DFT results

HSE06 hybrid DFT predicts that Pd substituting for Cu (4-fold site) in La2Cu3AuAs4 [C222] (1 in 9) has a mean density of states in a window of roughly ±0.4 eV centred on E$_F$ of 0.138 states/eV per atom. r2SCAN meta-GGA predicts that a (100) slab of ZrCuP$_2$ [P4/nmm, tetragonal] (3.6 Å slab) (remark: doubtful) has a mean density of states in a window of roughly ±0.2 eV centred on E$_F$ of 0.497 states/eV per atom.